Calculated properties

Task: estimate the DD-r2SCANH result for barium monotelluride (space group P6_3/mmc, hexagonal).
Answer: theoretical minimum direct band gap 2.777 eV

Task: estimate the PBEsol result for sodium lithium cadmium oxide (NaLiCdO2) (space group C2/m, monoclinic).
Answer: theoretical minimum direct band gap 1.058 eV